We ran ωB97X-D3(BJ) on the MoF5 + BCl3 → MoClF4 + BCl2F ligand-exchange transition state in the gas phase (doublet-state reaction) and found that its magnitude of the imaginary wavenumber is 160 cm^-1, its sum of Hirshfeld charges on the atoms of the first reactant is -0.10 e and its net unpaired spin population on the atoms from the first reactant is 0.98. When the transition state of the gas-phase silylation Ir(cod)Cp + SiH4 → Ir(SiH3)(cod) + CpH (singlet path, step 2 of 2; cod: 1,5-cyclooctadiene) is calculated with ωB97X-D3(BJ), the magnitude of the imaginary wavenumber is 748 cm^-1, the length of the additional Ir-H bond between the two reactants is 1.71 Å, the Ir-H MBO (additional reactant–reactant bond) is 0.49 and the sum of Hirshfeld charges on the atoms of the first reactant is 0.15 e.